SrCaZrTiO6 (space group P-421m) by LDA+U (remark: doubtful: it includes the strain energy of another functional's geometry) → energy relative to the I-4 ordering 4.697 meV/atom